{"compound": "GeO2", "space_group": "Pbcn, #60", "method": "HSE06", "calculated band-gap energy [eV]": 4.1, "experimental value": "GeO2 (rutile, P42/mnm): band gap = 4.68 eV"}
{"compound": "Ag2BiCu4O8", "space_group": "Cmmm, #65", "method": "r2SCAN", "cell volume per atom [A^3/atom]": 13}
{"compound": "CsGa4Sb2Sc2Si10Zr14", "space_group": "Cmmm, #65", "method": "r2SCAN", "formation enthalpy [eV per atom]": -0.9}
{"compound": "TaMoTe3I", "space_group": "Pmmn", "method": "r2SCAN+rVV10", "net spin moment [Bohr magnetons per atom]": 0.0}
{"compound": "SrTi2O5", "space_group": "Pbam", "system": "(130) surface", "method": "r2SCAN", "surface formation energy [J/m2]": 1.0}
{"compound": "Ba6Cu6La3O25Ta3", "space_group": "Cmmm, #65", "method": "r2SCAN+U", "formation enthalpy [eV per atom]": -2.7}
{"compound": "NiPTb", "space_group": "P63/mmc, #194", "system": "(11-24) surface plane, non-spin-polarized", "method": "r2SCAN", "WF [eV]": 3.5}
{"compound": "CaWN2", "space_group": "P-6m2", "method": "HSE06", "calculated direct band gap [eV]": 2.27, "calculated band gap in the presence of spin-orbit coupling [eV]": 0.40}
{"compound": "Ta2FeCo5B2", "space_group": "P4/mbm", "method": "r2SCAN", "incompressibility [GPa]": 251}
{"compound": "SrAs2O6", "space_group": "P-31m", "method": "r2SCAN", "cell volume per atom [A^3/atom]": 12}
{"compound": "C3Lu2Y2", "space_group": "Cmmm, #65", "method": "r2SCAN+rVV10", "incompressibility [GPa]": 103}
{"compound": "Bi4F2O5", "space_group": "P21, #4", "method": "r2SCAN", "mass per unit volume [g/cm³]": 8.03, "energy relative to the most stable decomposition products [meV/atom]": 21, "cohesive energy (E_coh) [eV per atom]": 3.90}